r2SCAN+rVV10 gives KPuCl5 [C2/c, no. 15] a modulus of the Pu atomic spin moment with SO coupling of 3.64 Bohr magnetons and a net spin moment μ_S from a spin-orbit calculation of 3.84 μB per formula unit.